Computed values

K2TiS3 (C2/c, #15); DFT (r2SCAN); formation energy -1.60 eV/atom
V4SiC2 (Cmcm); DFT (r2SCAN); formation energy -0.61 eV/atom
Sn2Te3 (R-3m, #166); r2SCAN+rVV10; formation energy -0.24 eV/atom
TmAu3Al7 (R-3c); DFT (r2SCAN); formation energy -0.55 eV/atom
YSc3O6 (Ia-3, #206); DFT (r2SCAN); formation energy -3.83 eV/atom
Cr3GaN (P-4m2); DFT (r2SCAN); formation energy -0.35 eV/atom
Sc6FeAs2 (P-62m, #189); DFT (r2SCAN); formation energy -0.74 eV/atom
FeAu (P4/mmm, #123); DFT (r2SCAN); formation energy 0.11 eV/atom